Computed values

At the r2SCAN (VASP) level, Tl on Ga's site at the coherent twin boundary on (111) in GaAs (F-43m) (rotation-type twin, total supercell charge 0) shows a defect relaxation volume away from the fault, in the bulk-like region of 13.2 Å3.

At the one-shot HSE06 on r2SCAN+rVV10 orbitals and geometries level, a free-standing (010) film of 6 cation layers cut from polar orthorhombic (Pca21) HfO2 (polar axis c, with 4 H2O taken up on each face per 26 Å² cell) (remark: this method missed its lab check; some molecules are loosely bound and turn easily; sensitive to the arrangement of H; the k-mesh can miss a band edge) shows an E_vac − E_VBM(bulk) averaged over both surfaces of 8.60 eV.

At the CCSD(T)//ωB97X-D3(BJ) level, the GeI3 + Cl⁺ + 2e⁻ channel in the electron ionization of gas-phase GeClI3 (remark: not checked against measurements) shows a thermochemical threshold Eth(0 K) of 16.41 eV.

At the r2SCAN+rVV10 level, In-substituted wurtzite GaN (50% cation-site substitution) (zero stress, one Ga24In24N48 SQS supercell, coherent switching path through the planar layered-hexagonal structure) shows an anion switching displacement relative to the cations (mean) of 1.321 Å and an effective charge of an anion over its travel of -2.98 e.